Within LAK on r2SCAN geometries, a Ga atom (bonded to 4 O at 1.82 to 1.88 Å) (the higher in coupling of 2 such) in underdense amorphous InGaZnO4 of density 4.75 g/cm³ (defect-free, quenched sample 4) (remark: such values missed their lab check; a learned potential made the glass; the sign means little, as η is near 1) is found to have a ⁷¹Ga quadrupole coupling constant (C_Q) of 16.1 MHz.